Task: estimate the DFT (LDA) result for a neutral vacant Pd site (Va<sub>Pd</sub>) in CaPd<sub>2</sub>P<sub>2</sub> (I4/mmm) (25-atom cell).
Answer: density of states within about 0.4 eV of the Fermi level 0.374 states/eV per atom

Task: estimate the RPBE result for a B11 TiAg(100) slab (P4/nmm) (5.7 Å film).
Answer: density of states within about 0.2 eV of the Fermi level 1.060 states/eV per atom

Q: What does DFT-PBE give for MgCdSSe (P3m1)?
A: The lattice constant a is 4.210 Å, the lattice constant c is 6.868 Å, the density is 3.903 g/cm³, the mean distance to the nearest neighbour is 2.553 Å and the shortest distance between two atoms is 2.518 Å.

Task: estimate the DFT (LDA) result for a CuPt-ordered Ga<sub>2</sub>AsSb(11-20) slab (4.2 Å film) (remark: doubtful: it includes the strain energy of another functional's geometry).
Answer: surface energy 0.56 J/m²

Task: estimate the DFT-PBE result for a Sn dopant on an As site (Sn<sub>As</sub>) (3-fold site) in RbLaAl<sub>2</sub>As<sub>2</sub> (Pm) (1 in 8) (remark: doubtful).
Answer: net spin moment of the cell 0.352 μB and largest spin moment on one atom 0.026 μB

Task: estimate the DFT-PBE result for a hafnium indium carbide MAX phase(10-10) slab (11.5 Å film).
Answer: surface energy 2.34 J/m²

Task: estimate the PET-OMat-S (machine-learned potential) result for a neutral Ta-on-Zn antisite (14-fold site) in Ta4Zn5 (I4/mmm) (27-atom cell, Ta-rich).
Answer: formation energy 0.80 eV

Q: What does DFT-r2SCAN give for Cu substituting for Ni (9-fold site) in YNiAl (P31m) (1 in 9)?
A: The mean distance from the doped site to its 9 nearest neighbours is 2.849 Å and the change in volume per atom is 0.619 %.

Task: estimate the PW91 result for a C dopant on a N site (C<sub>N</sub>) (next to 3 Si) in Ge<sub>3</sub>Si<sub>3</sub>N<sub>8</sub> (R3) (1 in 16).
Answer: net spin moment of the cell 1 μB and largest spin moment on one atom 0.627 μB

Q: What does SevenNet-l3i5 (machine-learned potential) give for a TaNbAsP(010) slab (Imm2) (3.4 Å film)?
A: The surface energy is 1.61 J/m².

Task: estimate the optB86b-vdW result for LiHg<sub>3</sub> (P6<sub>3</sub>/mmc).
Answer: calculated band gap 0.00 eV
Experimentally, it has a band gap of 0 eV (DO_19, a metal, no gap).

Q: What does DFT-PBE give for an Al dopant on an In site (Al<sub>In</sub>) in chalcopyrite copper indium sulfide (1 in 8)?
A: The lattice constant a is 5.547 Å, the lattice constant c is 11.15 Å, the mean distance from the doped site to its 4 nearest neighbours is 2.310 Å and the change in volume per atom is -1.880 %.